| Crystal | Symmetry | System | Theory | Remark | Result |
|---|---|---|---|---|---|
| B1 lanthanum monosulfide | - | - | PBEsol | - | electron-phonon coupling parameter 0.349; average distance an electron travels between collisions at 300 K 8.066 nm |
| AlCo₂W | P4/mmm | - | PBEsol | doubtful | electron-phonon coupling parameter 0.149 |
| rock-salt InP | Fm-3m | - | r²SCAN | - | electron-phonon coupling parameter 1.364; average distance an electron travels between collisions at 300 K 2.470 nm |
| antiperovskite InTi₃C | Pm3̄m | - | PBEsol | - | electron-phonon coupling parameter 0.257; average distance an electron travels between collisions at 300 K 4.178 nm |
| diplatinum silicide | I4/mmm | +0.75% [100] uniaxial strain | PBEsol | - | electron-phonon coupling parameter 0.267; average distance an electron travels between collisions at 300 K 35.60 nm |
| barium monosilicide | Cmcm | - | PBEsol | doubtful | electron-phonon coupling parameter 0.211; average distance an electron travels between collisions at 300 K 8.464 nm |
| δ-hafnium nitride | - | -1.2% (110) biaxial strain | PBEsol | - | electron-phonon coupling parameter 0.698; average distance an electron travels between collisions at 300 K 6.385 nm |
| Ba | Im-3m | - | r²SCAN | - | electron-phonon coupling parameter 0.216; average distance an electron travels between collisions at 300 K 13.97 nm |